First-principles data

According to HSE06+D3(BJ), orthorhombic HgO (-1.6% uniaxial strain along [010]) has an onset of the high-absorption region (α ≥ 10/μm) of 3.511 eV, a 589 nm reflectivity of 17.97 %, a n at 589 nm of 2.471, an extinction coefficient at 589 nm of 0.000, a n at 193 nm of 2.184 and an extinction coefficient at 193 nm of 1.294. Experimentally, unstrained HgO (yellow, Pnma) has a refractive index of 2.37.
At the r2SCAN level, Ca2MgSi2Se7 [#113] shows an onset of the high-absorption region (α ≥ 10/μm) of 3.562 eV, a 589 nm reflectivity of 18.30 %, a n at 589 nm of 2.495, an extinction coefficient at 589 nm of 0.000, a n at 193 nm of 2.211 and an extinction coefficient at 193 nm of 1.714.
At the SOGGA11 level, Zr2N2Te [#71] shows an onset of the high-absorption region (α ≥ 10/μm) of 2.299 eV, a 589 nm reflectivity of 35.22 %, a n at 589 nm of 3.914, an extinction coefficient at 589 nm of 0.140, a n at 193 nm of 2.162 and an extinction coefficient at 193 nm of 1.564.
At the r2SCAN level, Fr2NiF6 [Fm-3m] shows an onset of the high-absorption region (α ≥ 10/μm) of 3.110 eV, a 589 nm reflectivity of 7.962 %, a n at 589 nm of 1.786, an extinction coefficient at 589 nm of 0.000, a n at 193 nm of 1.137 and an extinction coefficient at 193 nm of 0.008.
According to r2SCAN, SrCu2GeS4 [#121] (on the lattice of CaCu2GeS4) has an onset of the high-absorption region (α ≥ 10/μm) of 2.420 eV, a 589 nm reflectivity of 26.44 %, a n at 589 nm of 3.114, an extinction coefficient at 589 nm of 0.093, a n at 193 nm of 2.116 and an extinction coefficient at 193 nm of 1.312.
At the PBEsol level, CsRbI2O6 [Pm] (on the lattice of CsKI2O6) shows an onset of the high-absorption region (α ≥ 10/μm) of 3.173 eV, a 589 nm reflectivity of 15.60 %, a n at 589 nm of 2.306, an extinction coefficient at 589 nm of 0.000, a n at 193 nm of 1.882 and an extinction coefficient at 193 nm of 0.690.
According to LAK, Li3AsO4 [#218] (+1.5% biaxial strain in the (001) plane) has an onset of the high-absorption region (α ≥ 10/μm) of 5.920 eV, a 589 nm reflectivity of 6.667 %, a n at 589 nm of 1.696, an extinction coefficient at 589 nm of 0.000, a n at 193 nm of 2.039 and an extinction coefficient at 193 nm of 0.266.
According to HSE06+D3(BJ), HfSn4S4Se6 [#156] has an onset of the high-absorption region (α ≥ 10/μm) of 2.498 eV, a 589 nm reflectivity of 28.98 %, a n at 589 nm of 3.328, an extinction coefficient at 589 nm of 0.108, a n at 193 nm of 2.629 and an extinction coefficient at 193 nm of 2.323.